- the gas-phase dissociation CHF=CF → CHFC + F, parent molecule: 1,2-difluorovinyl radical: CCSD(T)//ωB97X-D3(BJ) (remark: not checked against measurements) bond dissociation energy D_0 4.26 eV
- amorphous HfO2 with 6.7 OH per nm², reaction O-H* + HfCp(NMe2)3 → O-Hf(C5H5)(NMe2)2* + HNMe2 (HfCp(NMe2)3 = (cyclopentadienyl)tris(dimethylamido)hafnium) at a full inhibitor layer of iodoethane (bound by EtI → C2H5* + I*; 1.7 per nm²), 1.19 nm² cell, gas at 10 Pa: transition-state theory on rev-vdW-DF2//r2SCAN+rVV10 (remark: not checked against measurements; a spectator ligand has slipped on or left its metal; from a constrained structure, not a true saddle; one patch of a glass that a learned potential made; with estimated vibrations) log10(r_net / s⁻¹) per site at 150 °C, competing reactions neglected -6.4, log10(r_net / s⁻¹) per site at 250 °C, competing reactions neglected -6.5, log10(r_net / s⁻¹) per site at 350 °C, competing reactions neglected -6.6
- amorphous In-Ga-Zn-O (In:Ga:Zn = 2:1:3), In atom (neighbours O at 2.12, 2.13, 2.13, 2.16 and 2.18 Å; nearest metal Zn at 3.13 Å; 4.85 Å from the defect) at an O vacancy (charge +1; the missing O was bonded to 3 In and 1 Zn; nearest metals Zn at 1.9 Å, In at 2.1 Å, In at 2.6 Å, In at 2.6 Å and In at 3.2 Å): HSE06 on r2SCAN geometries (remark: a learned potential made the glass; it may ionize in a larger cell; this form is never the stable one in HSE06) atomic s spin population ρ_s in the PAW sphere 0.003 electrons, l = 1 projected spin population in the atom's PAW augmentation sphere 0.002 electrons, d-projected spin population within the atomic PAW sphere 0.001 electrons
- a-Al₂O₃ (7.2 OH/nm²), reaction OH* + Hacac → acac* + H2O (Hacac = acetylacetone (enol)), 1.11 nm² supercell, gas pressure 10 Pa: transition-state theory on r2SCAN+rVV10 (remark: this method missed its lab check on sticking probabilities; one patch of a glass that a learned potential made; other bonds change too; the slab has a lower form) log10(r_net / s⁻¹) per site at 150 °C, competing reactions neglected 3.7, log10(r_net / s⁻¹) per site at 250 °C, competing reactions neglected 4.1, log10(r_net / s⁻¹) per site at 350 °C, competing reactions neglected 3.8, log10(r_net / s⁻¹) per site at 450 °C, competing reactions neglected 3.3
- gaseous dimethylcadmium (CdMe2), C atom (bonded to 3 H and Cd; one of 2 alike), isolated molecular species: HSE06 ΔSCF on r2SCAN+rVV10 geometries (remark: its lab check passed, but lacked some of these elements) C 1s binding energy (referenced to the vacuum level, calibrated to one measured line) 289.37 eV, C 1s chemical shift referenced to the carbon atom bonded to 4 H in the free CH₄ molecule -1.47 eV
- SrTiO₃ (amorphous), reaction Ti-O + H2O → Ti-OH + H-O of one molecule with one Ti-O bond, one site chosen for a low-lying TS, bond length 1.8 Å, attacked Ti neighbors: 5 O, leaving O neighbors: 1 Ti + 3 Sr, angles to the bond: 100°, 100°, 106°: r2SCAN+rVV10 (remark: a learned potential made the glass; other bonds change too) zero-point energy correction to the pre-reaction complex energy (relative to the free gas and the empty glass) 0.10 eV
- RuAl(100) slab with one P atom substituted at the Ru site 1.3 Å below its Al-terminated surface: rev-vdW-DF2 (remark: this method missed its lab check on pure metals; run without spin, though it may be magnetic; metastable, as the impurity lies over 1 eV lower away from the site) E_form(P_Ru) with respect to PH₃(g) − 3/2 H₂(g) and solid Ru 1.14 eV, E_segr from a like site at 4.3 Å depth to this site (negative if exothermic) 0.48 eV
- amorphous InGaZnO4, In atom (bonded to 4 O and 1 H; to 5 O without the defect; 1.89 Å from the defect) at an O vacancy holding two H (charge +2; as one H on metal and a hydroxyl; the missing O was bonded to 2 In, 1 Ga and 1 Zn; nearest metals In at 2.0 Å, Zn at 2.1 Å, Ga at 2.3 Å, In at 2.8 Å and Zn at 3.2 Å): DFT (r2SCAN) (remark: not checked against measurements; a learned potential made the glass; without the cell's charged background, about 0.2 eV higher per unit of positive charge; with the core hole its sign may differ) In 1s XPS binding energy shift (initial-state approximation) referenced to the mean of all In sites in the defect-free film 0.12 eV, In 1s binding energy shift in the initial-state approximation, relative to the same atom without the defect 0.51 eV
- transition state 3 for aqueous-phase rupture of the Si–N bond by H₂O with NH₃ assistance in a SiF₃-N(SiH₃)₂ cluster representing silicon nitride, 3 further explicit waters, etchant at 1 mol/L, associative path; at this point: H transfer: B3LYP-D4/C-PCM Si–N distance to the leaving group 1.919 Å, magnitude of the imaginary frequency ν‡ 1032 1/cm
- gas-phase dissociative electron attachment e⁻ + SeHMe → SeH⁻ + CH3: ωB97M-V//ωB97X-D3(BJ) (remark: not checked against measurements) thermochemical threshold E_th(0 K) 0.55 eV
- the gas-phase reaction LiCp + H2O → Li(OH) + CpH: r2SCAN-D4//PBE0-D3(BJ) (remark: not checked against measurements; the saddle lies below the separated products; the barrier from the reactants' complex may be much higher) one-step activation enthalpy at 298 K relative to the separated reactants 23.2 kJ mol⁻¹
- bare NiSi(010), in the setting Pnma, whose b is the shortest axis, surface Si atom (bonded to 4 Ni and Si, and to Cl of the adsorbate; 0.1 Å above the adsorbate-free surface's top heavy atom; one of 2 alike) beside intact adsorbed SnCl4, coverage 0.89 per nm²: RPBE ΔSCF on r2SCAN+rVV10 geometries (remark: its lab check passed, but had no case like this; the thin slab distorts; the surface is metastable, as it has a lower form; partly dissociated, with a bond stretched by over 18%; at best metastable, as a reacted form is lower) Si 2p3/2 core-level binding energy relative to E_F (calibrated against one experimental peak) 99.96 eV, silicon 2p3/2 core-electron binding energy shift (ΔCEBE) from the same level in the substrate 0.29 eV